Q: What does r2SCAN+rVV10 give for the system of one HF molecule and an unsupported graphene layer with a naphthalene-like C10 unit cut out and each of the 8 rim atoms functionalized with one H (remark: r2SCAN+rVV10 missed its lab check on the few such cases measured; only a gas that has settled in a well meets a barrier)?
A: The energy of the penetration transition state with respect to the free gas is -0.027 eV.

Task: estimate the RPBE-D3(0) on r2SCAN+rVV10 geometries result for one NH3 molecule on unsupported monolayer h-BN containing a four-vacancy cluster (one N site and its three first neighbors) with substitutional O at its 6 edge sites (remark: r2SCAN+rVV10 missed its lab check on the few such cases measured; partly strain, at r2SCAN+rVV10's lattice constant).
Answer: energy of the penetration transition state with respect to the free gas 1.17 eV and permeation barrier height E(TS) − E(physisorbed) 1.45 eV